{"compound": "akimotoite (magnesium metasilicate)", "system": "-3% (0001) biaxial strain", "method": "DFT (PBE)", "strain perpendicular to the (0001) plane [%]": 1.345}
{"compound": "ordered Sn0.5Ge0.5", "space_group": "P3m1, trigonal", "system": "-1.2% (0001) biaxial strain", "method": "DFT (PBEsol)", "strain perpendicular to the (0001) plane [%]": 0.757}
{"compound": "GaInO3", "space_group": "R32, rhombohedral", "system": "+2.4% (0001) biaxial strain", "method": "DFT (PBE)", "strain perpendicular to the (0001) plane [%]": -1.995}
{"compound": "rhombohedral perovskite cesium germanium chloride", "system": "-0.75% (0001) biaxial strain", "method": "DFT (PBE)", "strain perpendicular to the (0001) plane [%]": 0.793}
{"compound": "Ge11Pb5", "space_group": "P3m1, trigonal", "system": "+3% (0001) biaxial strain", "method": "r2SCAN meta-GGA", "strain perpendicular to the (0001) plane [%]": -1.232}
{"compound": "N2TaV", "space_group": "P-6m2, hexagonal", "system": "+1% (0001) biaxial strain", "method": "r2SCAN meta-GGA", "strain perpendicular to the (0001) plane [%]": -0.308}
{"compound": "Ag2Cu8TaY", "space_group": "R3m, rhombohedral", "system": "-1% (0001) biaxial strain", "method": "r2SCAN meta-GGA", "strain perpendicular to the (0001) plane [%]": 0.832}
{"compound": "Al2NP", "space_group": "P3m1, trigonal", "system": "-1.5% (0001) biaxial strain", "method": "DFT (PBE)", "strain perpendicular to the (0001) plane [%]": 0.923}
{"compound": "ordered Ta0.75Nb0.25C", "space_group": "R-3m, rhombohedral", "system": "+1.5% (0001) biaxial strain", "method": "DFT-LDA", "strain perpendicular to the (0001) plane [%]": -1.167}
{"compound": "O1-nickel dioxide", "system": "+1% (0001) biaxial strain", "method": "PBE+D3(BJ)", "strain perpendicular to the (0001) plane [%]": -0.974}
{"compound": "N5Nb2Ti2V", "space_group": "R3m, rhombohedral", "system": "+1.5% (0001) biaxial strain", "method": "DFT-LDA", "strain perpendicular to the (0001) plane [%]": -1.398}
{"compound": "8H-zinc sulfide", "system": "-2% (0001) biaxial strain", "method": "DFT (PBE)", "strain perpendicular to the (0001) plane [%]": 1.228}